Q: What does r²SCAN+rVV10 give for polar orthorhombic (Pca21) Hf0.5Zr0.5O2 with uncompensated vacancies on 3.12% of the O sites ((001) film at 0% biaxial strain, one quasi-random Hf16Zr16O62 cell) (remark: not checked against measurements)?
A: The lattice constant a is 5.247 Å, the lattice constant b is 5.041 Å and the lattice constant c is 5.044 Å.

Q: What does r²SCAN+rVV10 on rescaled rev-vdW-DF2 geometries give for one Sb atom in Ta(110) (substitutional site, top surface layer) (remark: the same calculation in rev-vdW-DF2 missed its lab check on pure metals)?
A: The substitution energy (Sb taken from gaseous SbH3 minus 3/2 H2, Ta returned to solid Ta) is -3.45 eV and the segregation energy (from the like site 4.6 Å deep, negative if this site is favored) is -1.60 eV.

Q: What does LAK give for Ta$_2$Se$_3$ in P2$_1$/m, no. 11 (crystal structure from r2SCAN, cell edges b, a, c in order of increasing length)?
A: The mean Fermi velocity is 3.37 ×10⁵ m/s.

Task: estimate the transition-state theory on r²SCAN+rVV10 (no better than guessing on published processes) result for the initial uptake of BCl3 with no inhibitor on Cl-passivated Si(100)-2×1 surface (one Cl per dimer atom) relative to amorphous SiO$_2$ with 4.1 OH groups per nm² (precursor pressure at the surface 10 Pa) (remark: this method missed its lab check on sticking probabilities; first steps on ideal surfaces, not a film's selectivity; one patch of a glass that a learned potential made; the limits are for a further step that takes 1 s or no time; the slab has a lower form; this approach missed its lab check on selectivity).
Answer: lower limit of log10 of the uptake rate on Cl-terminated Si over that on SiO2 (400 °C) -29.3, lower limit of log10 of the uptake rate on Cl-terminated Si over that on SiO2 (500 °C) -27.1, lower limit of log10 of the uptake rate on Cl-terminated Si over that on SiO2 (600 °C) -25.4, upper limit of log10 of the uptake rate on Cl-terminated Si over that on SiO2 (400 °C) -24.9, upper limit of log10 of the uptake rate on Cl-terminated Si over that on SiO2 (500 °C) -21.8 and upper limit of log10 of the uptake rate on Cl-terminated Si over that on SiO2 (600 °C) -19.4

Q: What does DFT-r2SCAN give for As diffusing interstitially in 4H-silicon carbide (path: the lowest for long-range travel within one plane, charge +1) (remark: a change of spin could lower the barrier; a rival form or path lies close; not checked against measurements)?
A: The migration volume (positive if pressure raises the barrier) is -6.1 Å³.

Q: What does optB88-vdW//rev-vdW-DF2 give for the cyclo[CCH$_2$CHCHCHCHCHCH] ring adsorbed on Si-terminated PtSi(011) (b < a < c setting) (remark: the same calculation in rev-vdW-DF2 missed its lab check)?
A: The formation energy (against CH4(g) and H2(g)) is 7.81 eV.

Q: What does ωB97M-V/SMD//B3LYP-D4 give for the fourth transition state in the aqueous cleavage of the Si-O bond of Si(OH)2-O in the ring Si(OH)2O(SiH2O) (a cluster model of strained SiO2) by OH⁻ (3 further explicit waters, etchant at 1 mol/L, associative path; at this point: Si-O breaks)?
A: The Si-O Wiberg bond order (bond to the leaving group) is 0.29, the intrinsic atomic orbital charge on the central Si is 1.87 e and the intrinsic atomic orbital charge on the leaving O is -1.06 e.

Q: What does DFT-r2SCAN give for a free-standing 1.27 nm diameter [100] nanowire of W in Im-3m (25 atoms per repeat, 300 K, current along the wire) (remark: not checked against measurements)?
A: The ballistic conductance is 18.2 G₀, the ballistic conductance per cross-sectional area is 1.12 ×10¹⁵ S/m², the ratio to the bulk's ballistic conductance per area is 1.28 and the ratio to the bulk's conductivity (at the same constant relaxation time) is 0.937.

Task: estimate the transition-state theory on r²SCAN+rVV10 result for the reaction O-H* + MoO2Cl2 → O-MoO2Cl* + HCl at a full inhibitor layer of HCOOH (bound by HCOOH + OH* → CHO2* + H2O; 4.5 per nm²) on amorphous Al$_2$O$_3$ surface bearing 7.2 OH groups per nm² (A = 1.11 nm², P = 10 Pa) (remark: not checked against measurements; an unconfirmed saddle; one patch of a glass that a learned potential made; the slab has a lower form; with estimated vibrations).
Answer: Arrhenius activation energy of the reaction from the adsorbed state (400 °C) 1.68 eV, log10 of the prefactor of the reaction from the adsorbed state in s⁻¹ (400 °C) 13.2, log10 of the rate constant of the reaction from the adsorbed state in s⁻¹ (400 °C) 0.7, log10 of the reverse rate constant in s⁻¹ (400 °C) 10.9 and log10 of the reaction probability per collision (400 °C) -9.9

Task: estimate the harmonic transition-state theory on r²SCAN+rVV10//rev-vdW-DF2 result for *TiF$_2$ → *TiF + *F on the N/Ti-terminated TiN(100) facet (remark: the same calculation in rev-vdW-DF2 missed its lab check on barriers).
Answer: log10 of the forward rate constant in s⁻¹ (200 °C) -4.3, log10 of the forward rate constant in s⁻¹ (300 °C) -1.2, log10 of the forward rate constant in s⁻¹ (400 °C) 1.0 and log10 of the backward rate constant in s⁻¹ (300 °C, per site at unit coverages) 12.3

Measurements on GaAs (F-43m) find a defect level above the valence band of 0.6 eV (for Ti, donor, substitutional, DLTS), a defect level below the conduction band of 1 eV (for Ti, donor, substitutional, DLTS and capacitance transient) and a defect level above the valence band of 1.29 eV (for Ti, acceptor (-/0), substitutional on cation site).
Task: estimate the DD-RSH-CAM result for Ga-site Ti in gallium(III) arsenide (remark: spin-orbit coupling matters here, and is left out; less sure for a partly filled d or f shell; this method missed its lab check).
Answer: transition level above valence band (+1/0) 0.15 eV, transition level below conduction band (+1/0) 1.42 eV, transition level above valence band (0/-1) 1.19 eV and transition level below conduction band (0/-1) 0.38 eV

Task: estimate the scalar-relativistic LDA result for a pair of neutral Ge and La atoms in vacuum (lowest state found, head-on (180° c.m. scattering), c.m. energies) (remark: not checked against measurements).
Answer: distance of closest approach (at 1000 eV) 0.665 Å and distance of closest approach (at 3000 eV) 0.4709 Å

Q: What does DD-RSH-CAM give for Sc on Zr's site in monoclinic ZrO2 in P21/c (remark: this charge state isn't settled)?
A: The distance from the Sc atom to its nearest neighbour, O (charge +3) is 2.03 Å, the displacement of the Sc atom from the lattice site (charge +3) is 0.34 Å, the distance from the Sc atom to its nearest neighbour, O (charge +2) is 2.02 Å, the displacement of the Sc atom from the lattice site (charge +2) is 0.36 Å, the distance from the Sc atom to its nearest neighbour, O (charge +1) is 2.07 Å and the displacement of the Sc atom from the lattice site (charge +1) is 0.22 Å.

Task: estimate the DFT-r2SCAN result for an O atom (bonded to 3 In and 1 Ga; 3.66 Å from the defect) at an O vacancy holding two H (charge +2; as one H on metal and a hydroxyl; the missing O was bonded to 1 In, 1 Ga and 2 Zn; nearest metals Zn at 1.7 Å, Ga at 2.0 Å, Zn at 2.1 Å, In at 3.0 Å and Ga at 3.4 Å) in amorphous In-Ga-Zn-O (In:Ga:Zn = 3:1:2) (remark: such values missed their lab check; a learned potential made the glass; includes a lasting rearrangement of the glass).
Answer: quadrupole coupling C_Q of ¹⁷O -2.55 MHz and field-gradient asymmetry η 0.76

Task: estimate the optB88-vdW//rev-vdW-DF2 result for the CH$_3$ adlayer on the Al-terminated RuAl(100) surface (periodic surface cell of 1.07 square nanometres) (remark: not checked against measurements; at best metastable in rev-vdW-DF2; a forced packing, past saturation).
Answer: mean adsorption energy per adsorbate (negative if bound) (13.0 per nm²) -1.08 eV

Task: estimate the DD-PBE0 on r²SCAN geometries result for an extra La atom in hydrogenated amorphous silicon carbonitride (SiCN:H) with 39% H (charge +2, Fermi level at mid-gap, mean over cells' lowest sites) (remark: not checked against measurements; the glass is a bond-switching model; the glass settled further in some cells).
Answer: solution energy (against a free La atom) -2.91 eV